Simulation summary

crystal; space group; case; method; remark; substitution energy E_sub [eV]
hexagonal germanium diiodide; P63mc; Ga substituting for Ge, 1 in 8; SevenNet-l3i5 (machine-learned potential); doubtful: it includes the strain energy of another functional's geometry; 0.03
rhombohedral Ta2Nb2TiC5; R3m; vanadium substituting for Nb (site 2 of 2), 1 in 8; DFT-PBEsol; -; 0.60